With r²SCAN+U+rVV10, we obtain for AuTiF6 [P-1] a magnetization M of 0.0 μB/atom.
With r²SCAN+rVV10, we obtain for AuAsS4 [#2] a formation enthalpy of 0.0 eV per atom.
With r²SCAN+rVV10, we obtain for Rb2BeBr4 [#11] an E(VB) − E(VB−1) of 0.01 eV.
With r²SCAN, we obtain for ScCrIr2Sb2 [#31] a magnitude of the spin contribution to the chromium magnetic moment in the presence of SOC of 2.88 μB.
Calculations on Cs2NaZrCl6 [Fm-3m] with HSE yield a calculated electronic band gap of 1.5 eV.
With r²SCAN, we obtain for Zr5IrZn4 [#123] a zirconium 4d occupation number per atom of 3.4, a centre of gravity of the occupied Zr 4d states with respect to the Fermi energy of -2.14 eV, an iridium 5d occupation number per atom of 8.0, a centre of gravity of the occupied Ir 5d states with respect to the Fermi energy of -3.44 eV, a zinc 3d occupation number per atom of 9.9 and a centre of gravity of the occupied Zn 3d states with respect to the Fermi energy of -7.45 eV.
Calculations on Sc2HfZn6 [#191] with r²SCAN yield a Bader volume averaged over Sc sites of 11.8 Å³, a Bader volume averaged over Hf sites of 16.0 Å³ and a Bader volume averaged over Zn sites of 18.7 Å³.
With r²SCAN, we obtain for VPdCu [#129] a V 3d contribution to N(EF) in states per eV per V atom of 0.97, a Pd 4d contribution to N(EF) in states per eV per Pd atom of 0.28 and a Cu 3d contribution to N(EF) in states per eV per Cu atom of 0.091.